Simulation summary

- F1 S2 V1 (Cmcm): r2SCAN+rVV10 largest atomic magnetic moment 1.47 μB, Js 0.00 T, abs((N_↑ − N_↓)/(N_↑ + N_↓)) at EF 0.00 %, energy advantage of parallel spin alignment over the best alternative arrangement -46.8 meV per magnetic atom
- Y2PtSe5 (C2/m): r2SCAN+rVV10 crystallographic density Dx 5.85 g/cm^3, energy above the convex hull of competing phases 172 meV/atom, atomisation energy per atom 4.90 eV per atom